Simulation summary

Q: What does r2SCAN give for tetragonal Mg4VPd15 in P4/mmm?
A: The Pd–Pd nearest-neighbor distance is 2.71 Å, the first-neighbor distance r(V–Pd) is 2.71 Å and the first-neighbor distance r(Mg–Pd) is 2.77 Å.